First-principles data

| Compound | Space group | Case | Theory | E_surf [J m-2] |
|---|---|---|---|---|
| Zr7N8 | P-1 | (120) surface | GGA-PBEsol | 1.5 |